Calculated properties

The reaction O-H* + O-Ga(OH)2* → (O)2Ga(OH)* + H2O (condensation; following O-H* + GaMe3 → O-GaMe2* + CH4 and then O-GaMe2* + H2O → O-GaMe(OH)* + CH4 and then O-GaMe(OH)* + H2O → O-Ga(OH)2* + CH4; the grafted Ga is bonded to one O and one OH of the surface) on hydroxylated monoclinic HfO2(-111) with 2.3 terminal and 2.3 bridging OH/nm² (1.31 nm² cell) was studied in ωB97M-V//r²SCAN+rVV10 (remark: not checked against measurements), where its reaction energy (to the separated products) equals 2.22 eV, its reaction energy (to the adsorbed products, before desorption) equals 1.11 eV and its desorption energy of the gaseous product equals 1.12 eV.
Within RPBE//rev-vdW-DF2, the reaction SiH4* + F* → SiH3* + HF* on Si/Ti-terminated Ti5Si3(0001) (remark: not checked against measurements; the program warned about an electronic state) is found to have a reaction energy (each species adsorbed separately) of 2.05 eV.
Within r²SCAN+rVV10//rev-vdW-DF2, the reaction HCOOH* → HCO* + OH* on Ir(111) precovered with 1.9 (MeCp) per nm² (1.61 nm² cell) (remark: not checked against measurements) is found to have a reaction energy (each species adsorbed separately) of -0.11 eV.
Within PBE0-D3(BJ) on r²SCAN+rVV10 geometries, the reaction Sn-O + H2O → Sn-OH + H-O of one molecule with one Sn-O bond in a-SnO2 (at one 1.93 Å bond picked for a low transition state, with the attacked Sn bonded to 5 O, and the leaving O to 2 Sn at an angle of 128° to the bond) (remark: the same calculation in r2SCAN+rVV10 missed its lab check on reaction energies; a learned potential made the glass; other bonds change too; the search is unsure in glasses with a metal; the attacked bond doesn't fully break) is found to have a reaction energy (from the free gas and the empty glass, negative if favourable) of -1.46 eV.
Within HSE06-D3(BJ)//r²SCAN+rVV10, the reaction F* + H* → HF(g) (recombinative desorption) at facing atoms of two dimer rows (Ge-F and Ge-H) on otherwise H-saturated Ge(001)(2×1) (2.56 nm² cell) (remark: not checked against measurements; a state with two lone dangling bonds may have a lower, spin-polarized form) is found to have a reaction energy (to the separated products) of 1.97 eV, a reaction energy (to the adsorbed products, before desorption) of 1.68 eV and a desorption energy of the gaseous product of 0.28 eV.
The reaction F* + BF2* → BF3 (ligand's removal by a reducing agent's fragment; following BF3 → BF2* + F*; the grafted B is bonded to one Pt of the surface) on Pt(111) clean surface (1.07 nm² cell) was studied in r²SCAN+rVV10 (remark: not checked against measurements; its electronic state is in doubt), where its reaction energy (to the separated products) equals -0.90 eV, its reaction energy (to the adsorbed products, before desorption) equals -1.24 eV and its desorption energy of the gaseous product equals 0.34 eV.
Within HSE06-D3(BJ)//r²SCAN+rVV10, the etch step (*Si)SiF3 + Br2(g) → *SiBr + SiBrF3(g) (Br2 breaking the last Si-Si back bond; once the site has reacted with 2 F2) on silicon (100) surface in the 2×1 reconstruction with one fluorine atom at each end of every dimer (1.18 nm² cell) (remark: not checked against measurements; may include the relief of strain in an etched pit) is found to have a reaction energy (from the separated reactants to the separated products) of -2.28 eV.
The reaction Cl* + H* → HCl(g) (recombinative desorption) at the two atoms of one dimer (Si-Cl and Si-H) on otherwise hydrogen-covered germanium (001)-(2×1) surface with a silicon top layer (2.56 nm² cell) was studied in rev-vdW-DF2//r²SCAN+rVV10 (remark: not checked against measurements), where its reaction energy (to the separated products) equals 2.70 eV.